Simulation summary

According to r2SCAN meta-GGA, a Ga atom (bonded to 4 O; 3.66 Å from the defect) at an O vacancy (charge 0; the missing O was bonded to 2 In and 2 Zn; nearest metals In at 1.5 Å, Zn at 2.3 Å, In at 2.3 Å, Zn at 3.3 Å and Ga at 3.4 Å) in low-density a-InGaZnO4 (ρ = 5.24 g/cm³) (remark: not checked against measurements; a learned potential made the glass; with the core hole its sign may differ) has an initial-state ΔBE(Ga 1s) vs. the Ga mean in the defect-free film of 0.16 eV and an initial-state ΔBE(Ga 1s) vs. the same atom without the defect of 0.19 eV.

At the r2SCAN meta-GGA level, a Ga atom (bonded to 5 O; 3.42 Å from the defect) at an O vacancy holding one H (charge -1; as H on metal; the missing O was bonded to 3 Ga; nearest metals Ga at 1.6 Å, Ga at 1.6 Å, Ga at 2.1 Å, Ga at 3.3 Å and Ga at 3.4 Å) in amorphous Ga2O3 (remark: not checked against measurements; a learned potential made the glass; metals trap two of the electrons, and in HSE06 such forms are almost never as stable as charge +1; without the cell's charged background, about 0.2 eV higher per unit of positive charge; with the core hole its sign may differ) shows an initial-state ΔBE(Ga 1s) vs. the Ga mean in the defect-free film of -0.20 eV and an initial-state ΔBE(Ga 1s) vs. the same atom without the defect of -0.03 eV.

At the r2SCAN meta-GGA level, a Ga atom (bonded to 5 O; 3.43 Å from the defect) at interstitial H (charge -1; as H on metal; nearest metals Ga at 1.6 Å, Zn at 2.1 Å, Ga at 2.7 Å, Ga at 3.1 Å and Ga at 3.2 Å) in amorphous In-Ga-Zn oxide (In:Ga:Zn = 1:2:1) (remark: not checked against measurements; a learned potential made the glass; usually not the lowest form at this charge; includes a lasting rearrangement of the glass; without the cell's charged background, about 0.2 eV higher per unit of positive charge; with the core hole its sign may differ) shows an initial-state ΔBE(Ga 1s) vs. the Ga mean in the defect-free film of -0.01 eV and an initial-state ΔBE(Ga 1s) vs. the same atom without the defect of -0.28 eV.

According to r2SCAN meta-GGA, a Ga atom (neighbours O at 1.87, 1.90, 1.91, 1.93 and 2.29 Å; nearest metal Ga at 3.10 Å; 3.94 Å from the defect) at an O vacancy (charge +2; the missing O was bonded to 1 In and 2 Ga; nearest metals In at 2.1 Å, Ga at 2.2 Å, Ga at 2.3 Å, Ga at 2.7 Å and Ga at 3.2 Å) in amorphous In-Ga oxide (In:Ga = 1:1) (remark: not checked against measurements; a learned potential made the glass; includes a lasting rearrangement of the glass; without the cell's charged background, about 0.2 eV higher per unit of positive charge; with the core hole its sign may differ) has an initial-state ΔBE(Ga 1s) vs. the Ga mean in the defect-free film of 0.00 eV and an initial-state ΔBE(Ga 1s) vs. the same atom without the defect of -0.39 eV.